Al<sub>2</sub>In<sub>2</sub>P<sub>2</sub>SbAs in Pm / r²SCAN (remark: doubtful: it includes the strain energy of another functional's geometry) / mixing enthalpy with respect to R3m InAlPAs and R3m InAlPSb 8.959 meV atom⁻¹